First-principles data

Crystal & Symmetry & Theory & Remark & Result \\
\hline
TbNiSb$_{2}$ & P4/nmm, tetragonal & r2SCAN & - & Tb 5d orbital occupancy per atom 2.3; occupied Tb 5d band center relative to the Fermi level -2.84 eV; Ni 3d orbital occupancy per atom 9.0; occupied Ni 3d band center relative to the Fermi level -1.82 eV; Sb 5s orbital occupancy per atom 1.6; occupied Sb 5s band center relative to the Fermi level -9.76 eV \\
caesium superoxide & C2/m, monoclinic & r2SCAN & - & mean Bader atomic volume of cesium 36.0 Å3; mean Bader atomic volume of oxygen 17.1 Å3 \\
Y$_{2}$MnRuSi$_{2}$ & P-4m2, tetragonal & r2SCAN & - & imaginary part of the dielectric constant due to interband transitions at 3 eV 11; imaginary part of the dielectric constant due to interband transitions at 5 eV 8.0 \\
CdTaSbO6 & P-31c & r2SCAN & - & atomic volume 12.9 Å^3/atom \\
tetragonal HfZr2AgN & P4/mmm & r2SCAN & - & magnitude of C$_{Q}$(Zr) 57.9 MHz; highest Zr NQR frequency 17.4 MHz; electric field gradient V$_{zz}$ at Ag -1.27 ×10²¹ V/m²; silver electric field gradient (EFG) asymmetry parameter 0.00; electric field gradient V$_{zz}$ at N 0.04 ×10²¹ V/m² \\
C$_{15}$H$_{10}$ClFO & P-1, triclinic & HSE06 & - & calculated band gap E$_{g}$ 2.95 eV \\
Mg$_{2}$Pd$_{2}$Al$_{3}$ & C2/m, monoclinic & r2SCAN & - & formation energy -0.60 eV per atom \\
C$_{2}$S$_{7}$Cl$_{6}$ & P-1, triclinic & r2SCAN+rVV10 & - & VB1–VB2 splitting 0.00 eV \\
Cs$_{3}$Ge$_{2}$Cl$_{9}$ & P3m1, trigonal & HSE06 & - & calculated E$_{g}$ (direct) 2.50 eV; calculated band-gap energy (incl. SOC) 2.32 eV \\
Zr$_{2}$Rh$_{2}$Au & P4/mbm, tetragonal & r2SCAN & - & position of the reflectivity dip 540 nm; reflectivity at the bottom of the spectral dip 46 % \\
Ta$_{6}$Co$_{16}$Ge$_{7}$ & Fm-3m, cubic & r2SCAN & - & net magnetization 0.00 μB per atom \\
TiV5 & Cmmm & r2SCAN & - & mean Bader atomic volume of titanium 12.0 Å3; mean Bader atomic volume of vanadium 14.8 Å3 \\
La$_{4}$Y$_{3}$In$_{4}$ & Immm, orthorhombic & r2SCAN & - & width of the energy range where the principal components of Re ε differ in sign 0.00 eV; average interband ε₂ between 800 and 2500 nm 35 \\
TiFeIr4Zn2 & P4/mmm & r2SCAN & - & modulus of rigidity 113 GPa; elastic modulus (E) 295 GPa; Poisson ratio 0.30; crystal density 15.1 g/cc; incompressibility K 249 GPa; universal elastic anisotropy (A$_{U}$) 0.50 \\
CeNiP$_{2}$ & I-4m2, tetragonal & r2SCAN & - & bare Drude plasma energy 2.18 eV; smallest eigenvalue of the unscreened plasma frequency tensor 2.04 eV; lowest plasmon energy 17.14 eV; α$_{s}$ (opaque sample) 50 %; daylight transmission at 10 nm thickness 26 %; width of the energy range where the principal components of Re ε differ in sign 0.00 eV \\
Mg$_{6}$RhBi$_{2}$ & Immm, orthorhombic & r2SCAN+rVV10 & - & electric field gradient V$_{zz}$ at Rh -9.30 ×10²¹ V/m²; rhodium electric field gradient (EFG) asymmetry parameter 0.53; electric field gradient V$_{zz}$ at Bi 22.8 ×10²¹ V/m²; bismuth electric field gradient (EFG) asymmetry parameter 0.84; magnitude of C$_{Q}$(Bi) 233 MHz; highest Bi NQR frequency 36.5 MHz \\
orthorhombic C5H9DyN2O8 & #20 & r2SCAN+rVV10 & - & N 2p orbital occupancy per atom 4.1; DOS-weighted average of E − E$_{VBM}$ over occupied N 2p states -5.20 eV; H 1s orbital occupancy per atom 0.7; DOS-weighted average of E − E$_{VBM}$ over occupied H 1s states -5.91 eV; Dy 5d orbital occupancy per atom 1.2; DOS-weighted average of E − E$_{VBM}$ over occupied Dy 5d states -3.91 eV \\
Sr$_{2}$Rh$_{3}$Sb$_{2}$ & C2/m, monoclinic & r2SCAN & - & product of resistivity and electron mean free path along the least favourable axis 110 ×10⁻¹⁶ Ω m² \\
YAu$_{8}$Al$_{2}$ & C2/m, monoclinic & r2SCAN & - & imaginary part of the dielectric constant due to interband transitions at 0.5 eV 72; imaginary part of the dielectric constant due to interband transitions at 0.75 eV 52; imaginary part of the dielectric constant due to interband transitions at 1 eV 48; imaginary part of the dielectric constant due to interband transitions at 1.25 eV 40; imaginary part of the dielectric constant due to interband transitions at 1.5 eV 30; imaginary part of the dielectric constant due to interband transitions at 2 eV 20 \\
CaAg$_{4}$Sb$_{2}$ & R-3m, rhombohedral & HSE06 & - & calculated band gap E$_{g}$ 0.00 eV \\
SrLa2PtO5 & P4/mbm & r2SCAN & - & electric field gradient V$_{zz}$ at Sr -1.82 ×10²¹ V/m²; strontium electric field gradient (EFG) asymmetry parameter 0.00; magnitude of C$_{Q}$(Sr) 13.4 MHz; highest Sr NQR frequency 2.24 MHz; electric field gradient V$_{zz}$ at La 6.60 ×10²¹ V/m²; lanthanum electric field gradient (EFG) asymmetry parameter 0.93 \\
VNi$_{4}$P$_{16}$ & C2/c, monoclinic & r2SCAN & metallic, and in good metals electrons carry most of the heat & bulk-to-shear modulus ratio 1.38; longitudinal acoustic velocity 7.68 km s⁻¹; v$_{t}$ 4.67 km s⁻¹; mean sound speed 5.15 km s⁻¹; T$_{Debye}$ 633 K; minimum lattice thermal conductivity κ$_{min}$ 1.6 W m⁻¹ K⁻¹ \\
Ti$_{6}$AuAs$_{2}$ & P-62m, hexagonal & r2SCAN & - & D(E$_{F}$) with spin-orbit interaction 0.64 per eV per atom \\
K$_{2}$CrNpTe$_{4}$ & P2/m, monoclinic & r2SCAN+rVV10 & - & formation energy -1.05 eV per atom \\
WFe$_{5}$ & F-43m, cubic & r2SCAN & - & formation energy 0.17 eV per atom \\
La$_{2}$Fe$_{5}$B$_{4}$ & Fmmm, orthorhombic & r2SCAN & - & net magnetization 0.46 μB per atom \\
Ba7At2Cl12 & P-6 & r2SCAN+rVV10 & - & formation energy -2.88 eV per atom \\
CsLiAc2S4 & Cmcm & r2SCAN+rVV10 & - & formation energy -2.17 eV per atom \\
Y$_{4}$MgZn$_{2}$Al & R-3m, rhombohedral & r2SCAN & - & modulus of rigidity 35.5 GPa; elastic modulus (E) 88.5 GPa; Poisson ratio 0.25; crystal density 4.63 g/cc; incompressibility K 58.2 GPa; universal elastic anisotropy (A$_{U}$) 1.1 \\
La$_{5}$Sb$_{2}$AsN & P4/mmm, tetragonal & r2SCAN+rVV10 & - & La–N nearest-neighbor distance 2.38 Å; La–As nearest-neighbor distance 2.90 Å; La–Sb nearest-neighbor distance 3.40 Å \\
La6AgN3 & P21/m & r2SCAN+rVV10 & - & N 2p orbital occupancy per atom 3.8; occupied N 2p band center relative to the Fermi level -3.26 eV \\
Ba$_{2}$Mg$_{3}$Ga$_{2}$ & C2/m, monoclinic & r2SCAN & - & atomic volume 30.2 Å^3/atom \\